{"formula": "amorphous SiO2 with 1.4 free OH per nm²", "case": "etch step (*O)3SiF + HCl(g) → (*O)2SiClF + *OH (HCl breaking the Si-O back bond), at the Si that starts bonded to F at 1.58, O at 1.62, O at 1.64 and O at 1.66 Å, whose 1.66 Å bond breaks, 1.45 nm² cell", "xc": "r2SCAN+rVV10", "remark": "one patch of a glass that a learned potential made; one site of one small amorphous model; the surface is metastable, as it has a lower form", "length of the new Si-Cl bond in the product [Å]": 2.04, "length of the new O-H bond in the product [Å]": 0.96}
{"formula": "non-crystalline Ga-Zn oxide of metal composition Ga:Zn = 5:1", "case": "Ga atom (bonded to 4 O; 3.86 Å from the defect) at an O vacancy holding one H (charge +1; as H on metal; the missing O was bonded to 3 Ga; nearest metals Ga at 1.8 Å, Ga at 2.0 Å, Ga at 2.0 Å, Zn at 3.2 Å and Ga at 3.4 Å)", "xc": "r2SCAN", "remark": "not checked against measurements; a learned potential made the glass; includes a lasting rearrangement of the glass; without the cell's charged background, about 0.2 eV higher per unit of positive charge; with the core hole its sign may differ", "initial-state Ga 1s binding-energy shift (relative to its element's mean in the defect-free film) [eV]": -0.32, "initial-state Ga 1s binding-energy shift (relative to the same atom without the defect) [eV]": 0.03}
{"formula": "polar Pca2₁ phase of HfO2 with 3.12 cat.% Si", "case": "stress-free, one quasi-random Hf31SiO64 cell, single domain, axis 1 the long one and 3 along the polarization as counted from fluorite", "xc": "HSE06", "remark": "not checked against measurements", "elastic constant C11 [GPa]": 317, "elastic constant C22 [GPa]": 395, "elastic constant C33 [GPa]": 401, "elastic constant C23 [GPa]": 128, "elastic constant C13 [GPa]": 85, "elastic constant C12 [GPa]": 117}
{"formula": "pair of neutral H and Ba atoms in vacuum", "case": "lowest electronic state found, head-on collision, by centre-of-mass energy", "xc": "scalar-relativistic r2SCAN", "remark": "not checked against measurements", "distance of closest approach (at 1000 eV) [Å]": 0.2156, "distance of closest approach (at 3000 eV) [Å]": 0.115}
{"formula": "TiN(100) (bare) vs. a-Si3N4 (NH2: 4.3 nm⁻², NH: 4.3 nm⁻²)", "case": "initial uptake of bis(cyclopentadienyl)ruthenium after the inhibitor ethanol (100 Pa; a full layer wherever it stays), precursor at 10 Pa", "xc": "transition-state theory on optB88-vdW//r2SCAN+rVV10 (no better than guessing on published processes)", "remark": "r2SCAN+rVV10 missed its lab check on sticking probabilities; first steps on ideal surfaces, not a film's selectivity; one patch of a glass that a learned potential made; the slab has a lower form; this approach missed its lab check on selectivity; uptake on Si3N4 is rough; uptake on TiN(100) may be too low", "log10 of the uptake rate on TiN(100) over that on Si3N4 (150 °C)": -14.4, "log10 of the uptake rate on TiN(100) over that on Si3N4 (250 °C)": -11.5, "log10 of the uptake rate on TiN(100) over that on Si3N4 (350 °C)": -9.5}
{"formula": "the reaction MoO(OH)Cl2* → Mo(OH)Cl2* + O* on Mo/N-terminated β-Mo2N(001)", "xc": "rev-vdW-DF2", "remark": "the program warned about an electronic state", "Mo-O distance in the transition state (breaking bond) [Å]": 3.63, "magnitude of the transition state's imaginary frequency (rigid slab) [cm-1]": 84, "net Bader charge on the adsorbate in the transition state [e]": -1.52, "zero-point correction to the forward barrier [eV]": -0.04}
{"formula": "Si", "case": "W interstitial (W_i), neutral", "xc": "PBEsol (partly with r2SCAN force constants) + T-matrix and Boltzmann transport", "remark": "the same calculation in r2SCAN missed its lab check; from a small supercell, whose images affect the defect strongly", "lattice thermal conductivity at 300 K (1e17 defects/cm³) [W/(m K)]": 130, "lattice thermal conductivity at 300 K (1e18 defects/cm³) [W/(m K)]": 123, "lattice thermal conductivity at 300 K (1e19 defects/cm³) [W/(m K)]": 90.1, "lattice thermal conductivity at 300 K (1e20 defects/cm³) [W/(m K)]": 40.1}
{"formula": "hafnium zirconium oxide HfZrO4", "sg": "Pc, #7", "case": "Al incorporated on the Hf sublattice (AlHf), polar orthorhombic phase, Hf and Zr in alternate (001) planes, charge +1, spin 1, about C1 symmetry, nucleus: O with 2 Hf at 2.09 to 2.19 Å, 1 Zr at 2.23 Å and 1 O at 2.26 Å, 4.97 Å from the atom with the most spin", "xc": "PBEsol on HSE06 geometries", "remark": "a lower, rearranged state exists", "isotropic ¹⁷O hyperfine coupling a [MHz]": -18.9, "axial ¹⁷O hyperfine coupling b (A∥ = a + 2b) [MHz]": -26.0, "quadrupole coupling eQVzz/h of ¹⁷O [MHz]": -4.08, "net spin on the atom (in its Voronoi cell) [electrons]": 0.333}
{"formula": "solid Cu4(C9H18N3)2(hmds)2 (C9H18N3 has SMILES CCN(CC)C(=[N-])N1CCCC1)", "case": "molecular crystal, space group P-1, 1 formula unit per primitive cell", "xc": "r2SCAN-D4//rev-vdW-DF2", "remark": "the same calculation in rev-vdW-DF2 missed its lab check on differences between like compounds", "static sublimation energy (no vibrations) [kJ/mol]": 200.7, "sublimation enthalpy at 298 K (estimated as the static energy minus 2RT) [kJ/mol]": 195.8, "D4 dispersion part of the static sublimation energy [kJ/mol]": 143.5}
{"formula": "the reaction BH2* → BH* + H* on Mo(111)", "xc": "harmonic transition-state theory on optB88-vdW//rev-vdW-DF2", "remark": "the same calculation in rev-vdW-DF2 missed its lab check on barriers", "log10 of the forward rate constant in s⁻¹ (200 °C)": 8.6, "log10 of the forward rate constant in s⁻¹ (300 °C)": 9.4, "log10 of the forward rate constant in s⁻¹ (400 °C)": 10.0, "log10 of the backward rate constant in s⁻¹ (300 °C, per site at unit coverages)": 8.6}
{"formula": "beta-Si3N4", "sg": "P63/m, #176", "case": "Si-on-N antisite defect (SiN), in its lowest form at each charge", "xc": "DD-r2SCAN", "remark": "not checked against measurements", "relaxation volume (charge +2, Fermi level at the valence band top) [Å³]": 14.6, "relaxation volume (charge +2, Fermi level at the conduction band bottom) [Å³]": 19.1}
{"formula": "pair of neutral C and Re atoms in vacuum", "case": "lowest electronic state found, head-on collision, by centre-of-mass energy", "xc": "scalar-relativistic CCSD(T)", "remark": "not checked against measurements; lacks spin-orbit coupling, which matters here", "distance of closest approach (at 1 eV) [Å]": 1.322, "distance of closest approach (at 3 eV) [Å]": 1.283, "distance of closest approach (at 10 eV) [Å]": 1.188, "distance of closest approach (at 30 eV) [Å]": 1.043, "distance of closest approach (at 100 eV) [Å]": 0.840}
{"formula": "Al(CH3)3 adsorbed on the Cl-precovered (7.5 nm⁻²), Al/Ni-terminated NiAl(110) surface", "case": "0.94 nm² cell", "xc": "r2SCAN+rVV10//rev-vdW-DF2", "remark": "the same calculation in rev-vdW-DF2 missed its lab check on clean surfaces", "adsorption energy (negative if bound) [eV]": -0.63}
{"formula": "homogeneous gas-phase protolytic reaction between Si(CH3)4 and HCOOH producing Si(CH3)3(OCHO) and CH4", "xc": "transition-state theory with Eckart tunneling on ωB97M-V//ωB97X-D3(BJ)", "remark": "this method missed its lab check on rates", "log10 of the reaction probability per collision (100 °C, high-pressure limit)": -28.4, "log10 of the reaction probability per collision (200 °C, high-pressure limit)": -23.5, "log10 of the reaction probability per collision (300 °C, high-pressure limit)": -20.3, "log10 of the reaction probability per collision (400 °C, high-pressure limit)": -18.0}
{"formula": "polar Pca2₁ Hf0.5Zr0.5O2 containing La on 6.25% of cation sites together with compensating O-site vacancies on 1.56% of O sites", "case": "(111) film at -3% biaxial strain, one quasi-random Hf15Zr15La2O63 cell, uniform polarization reversal with the polar and spacer layers swapping roles", "xc": "r2SCAN+rVV10", "mean travel of the anions relative to the cations [Å]": 0.515, "effective charge of an anion over its travel [e]": -1.97}
{"formula": "pair of neutral He and Zr atoms in vacuum", "case": "lowest electronic state found, the interaction energy over the bare nuclei's repulsion", "xc": "scalar-relativistic r2SCAN", "remark": "not checked against measurements", "screening function (0.3 Å apart)": 0.189, "screening function (0.35 Å apart)": 0.159, "screening function (0.4 Å apart)": 0.133, "screening function (0.45 Å apart)": 0.111, "screening function (0.5 Å apart)": 0.0923}
{"formula": "a-InGaZnO4", "case": "Zn atom (bonded to 5 O; 3.00 Å from the defect) at interstitial H (charge -1; as H on metal; nearest metals In at 1.8 Å, In at 2.0 Å, Ga at 2.7 Å, Zn at 2.7 Å and Zn at 3.0 Å)", "xc": "r2SCAN", "remark": "such values missed their lab check; a learned potential made the glass; usually not the lowest form at this charge; includes a lasting rearrangement of the glass", "quadrupole coupling C_Q of ⁶⁷Zn [MHz]": 29.7, "field-gradient asymmetry η": 0.61}
{"formula": "Ru(0001) with a quarter monolayer of atomic oxygen adsorbed at hcp hollows in a (2×2) arrangement", "case": "N atom (bonded to 2 H and N, and to Ru of the surface) of intact adsorbed N2H4, coverage 0.99 per nm²", "xc": "r2SCAN on r2SCAN+rVV10 geometries", "Bader charge of N (ground state) [e]": -0.82, "Bader charge of N (with the core hole, counting its charge) [e]": -0.99, "adsorbate's gain of Bader electrons with the core hole (which overstates the charge transfer)": 0.43}
{"formula": "gas-phase GaF3···SiH2Cl2 adduct formed prior to ligand exchange to GaHF2 and SiHCl2F", "case": "singlet", "xc": "ωB97M-V//ωB97X-D3(BJ)", "remark": "not checked against measurements", "enthalpy at 298 K relative to the separated reactants [kJ/mol]": -56.2}
{"formula": "reaction Ta((CH3)3CNH)(NH)* + H* → Ta(NH)* + (CH3)3CNH2* on N-terminated ε-TaN(10-11)", "xc": "harmonic transition-state theory on RPBE//rev-vdW-DF2", "remark": "the saddle is only one stage's, and another may be higher; DFT didn't follow the whole path", "log10 of the forward rate constant in s⁻¹ (200 °C, per site at unit coverages)": -12.2, "log10 of the forward rate constant in s⁻¹ (300 °C, per site at unit coverages)": -7.6, "log10 of the forward rate constant in s⁻¹ (400 °C, per site at unit coverages)": -4.4, "log10 of the backward rate constant in s⁻¹ (300 °C, per site at unit coverages)": 1.6}
{"formula": "reaction BOCH(CH2N(CH3)2)(CH3)* → dmap* + B* on Ni(111)", "case": "dmap: 1-dimethylamino-2-propoxide", "xc": "harmonic transition-state theory on RPBE//rev-vdW-DF2", "log10 of the forward rate constant in s⁻¹ (200 °C)": -14.9, "log10 of the forward rate constant in s⁻¹ (300 °C)": -10.1, "log10 of the forward rate constant in s⁻¹ (400 °C)": -6.7, "log10 of the backward rate constant in s⁻¹ (300 °C, per site at unit coverages)": 5.1}
{"formula": "polar Pca2₁ Hf0.5Zr0.5O2 containing Gd on 6.25% of cation sites together with compensating O-site vacancies on 1.56% of O sites", "case": "(111) film at +3% biaxial strain, one quasi-random Hf15Zr15Gd2O63 cell", "xc": "r2SCAN+rVV10", "mean Born effective charge of Gd [e]": 4.01, "mean Born effective charge of Hf [e]": 5.22, "mean Born effective charge of Zr [e]": 5.29, "mean Born effective charge of O [e]": -2.63}
{"formula": "hexagonal La2O3", "case": "Al incorporated on the La sublattice (AlLa), charge +1, spin 1/2, about Cs symmetry, nucleus: Al with 4 O at 1.80 to 1.81 Å, part of the defect, 3.39 Å from the atom with the most spin", "xc": "DD-PBE0 on HSE06 geometries", "remark": "the isotropic part lacks core polarization", "isotropic ²⁷Al hyperfine coupling a [MHz]": -1.64, "axial ²⁷Al hyperfine coupling b (A∥ = a + 2b) [MHz]": 0.50}
{"formula": "pair of neutral Mg and Hg atoms in vacuum", "case": "lowest electronic state found, relative to the separate atoms", "xc": "scalar-relativistic CCSD(T)", "remark": "not checked against measurements", "interaction energy (2 Å apart) [eV]": 3.206, "interaction energy (2.2 Å apart) [eV]": 1.637, "interaction energy (2.4 Å apart) [eV]": 0.828, "interaction energy (2.6 Å apart) [eV]": 0.410, "interaction energy (2.8 Å apart) [eV]": 0.195, "interaction energy (3 Å apart) [eV]": 0.083}
{"formula": "elementary step CH3N(CH2)CHC(CH2)O* + O* → CH2N(CH2)CHC(CH2)O* + OH* on Cu(111)", "xc": "rev-vdW-DF2", "C-H distance in the transition state (breaking bond) [Å]": 1.47, "H-O distance in the transition state (forming bond) [Å]": 1.14, "magnitude of the transition state's imaginary frequency (rigid slab) [cm-1]": 1034, "net Bader charge on the adsorbate in the transition state [e]": -1.32, "zero-point correction to the forward barrier [eV]": -0.15}
{"formula": "amorphous Al2O3 with 7.2 OH/nm²", "case": "reaction [C4H10O3Si]H* + MoO2Cl2 → [C4H10O3Si]MoO2Cl* + HCl at a full inhibitor layer of butyltrihydroxysilane (bound by Si(nBu)(OH)3 + OH* → SiC4H11O3* + H2O; 3.6 per nm²), 1.11 nm² cell", "xc": "optB88-vdW//r2SCAN+rVV10", "remark": "not checked against measurements; an unconfirmed saddle; one patch of a glass that a learned potential made; the slab has a lower form", "transition-state energy (relative to the separated reactants) [eV]": 0.11, "activation barrier (from the adsorbed state) [eV]": 0.82}
{"formula": "elementary step *SiF3I → *SiF3 + *I on the Ni/Si-terminated (010) facet of NiSi in the cell setting with b < a < c", "xc": "rev-vdW-DF2", "Si-I distance in the transition state (breaking bond) [Å]": 2.55, "magnitude of the transition state's imaginary frequency (rigid slab) [cm-1]": 87, "net Bader charge on the adsorbate in the transition state [e]": -0.11, "zero-point correction to the forward barrier [eV]": -0.02}
{"formula": "one He atom on free-standing pristine monolayer 1T-HfS2", "xc": "RPBE-D3(0) on r2SCAN+rVV10 geometries", "remark": "r2SCAN+rVV10 missed its lab check on the few such cases measured; bonds of the sheet break open; partly strain, at r2SCAN+rVV10's lattice constant", "energy relative to the free gas (at the transition state for passing through) [eV]": 3.42, "barrier to pass through the sheet from its physisorption well [eV]": 3.45}
{"formula": "Σ5 (310)[001] symmetric tilt coincidence-site-lattice boundary in CsCl-type RuAl with Zn occupying the Ru site", "case": "substituting on the most open Ru site, one solute atom per 0.84 nm²", "xc": "r2SCAN", "remark": "not checked against measurements", "segregation energy from a substitutional site in bulk RuAl (negative if bound) [eV]": -0.52}
{"formula": "single Mg adatom on suspended graphene with a 555-777 divacancy (3 pentagons, 3 heptagons)", "case": "at the transition state for passing through", "xc": "r2SCAN+rVV10", "distance from the sheet's mid-plane [Å]": 0.00, "Bader charge of Mg [e]": 1.68, "Hirshfeld moment of Mg [μB]": 0.00, "net spin moment [μB]": 0, "shortest Mg-C distance [Å]": 1.79, "deformation energy of the sheet [eV]": 2.83}
{"formula": "niobium boride Nb2B3", "sg": "Cmcm, #63", "xc": "HSE06", "remark": "not checked against measurements", "ballistic conductance per area (across the (111) plane) [×10¹⁵ S/m²]": 0.723, "ballistic conductance per area (mean over all planes) [×10¹⁵ S/m²]": 0.685}
{"formula": "tetragonal (P42/nmc) Hf0.5Zr0.5O2 with Nd on 12.5% of the cation sites and compensating vacancies on 3.12% of the O sites", "case": "stress-free, one quasi-random Hf14Zr14Nd4O62 cell", "xc": "LDA", "remark": "not checked against measurements", "shortest edge of the pseudocubic cell [Å]": 5.081, "middle edge of the pseudocubic cell [Å]": 5.085, "longest edge of the pseudocubic cell [Å]": 5.109}